DFT-r2SCAN run on amorphous InGaZnO₄ generated with a cooling rate of 3 K/ps, O atom (bonded to 2 In and 1 Ga; 3.97 Å from the defect) at interstitial H (charge +1; as a hydroxyl; nearest metals Zn at 2.4 Å, Zn at 2.5 Å, In at 2.7 Å, Ga at 2.7 Å and Zn at 2.8 Å) (remark: such values missed their lab check; a learned potential made the glass; includes a lasting rearrangement of the glass) finished: C_Q (e²qQ/h) of ¹⁷O = 5.27 MHz, quadrupole asymmetry parameter η = 0.53